Th5Be4Ga2Ge2Si3 (Cmcm, no. 63) by r²SCAN => formation energy per atom -0.60 eV per atom
Zn16PbSn8Si7P32 (P-4) by r2SCANh => computed energy band gap 2.01 eV
KBiTeS (P21/c, no. 14) by r2SCAN+rVV10 => formation energy per atom -0.79 eV per atom
MgSb6 (P-31m, no. 162) by r2SCAN+rVV10 => total magnetic moment per atom 0.00 Bohr magnetons per atom
La2GaN2 (P4/nmm, no. 129) by r²SCAN => formation energy per atom -1.26 eV per atom
Zr3CoSi3 (Cmcm, no. 63) by r²SCAN => theoretical density 6.06 g/cc, formation energy ΔEcp relative to the most competing phases 12 meV atom⁻¹, cohesive energy per atom 6.02 eV per atom, total DOS at the Fermi energy 0.30 per eV per atom
Ca2HgSn3As2Se2 (P-3m1) by r2SCAN+rVV10 => bulk modulus K 36 GPa
Ru2TiSi (Fm-3m, no. 225) by r²SCAN => total magnetic moment per atom 0.00 Bohr magnetons per atom
Mg2GeSeBrCl3 (P3m1) by r²SCAN => G-modulus 10 GPa, tensile modulus 24 GPa
Pd38Zn6As (Amm2) by r²SCAN => theoretical density 11.19 g/cc, formation energy ΔEcp relative to the most competing phases 38 meV atom⁻¹, total DOS at the Fermi energy 0.98 per eV per atom
barium nickel vanadate (R-3, no. 148) by r2SCAN+U => computed lowest direct bandgap 3.15 eV, computed band-gap energy (incl. SOC) 3.15 eV
Mg2CrN3 (P-1, no. 2) by r²SCAN => bulk modulus K 146 GPa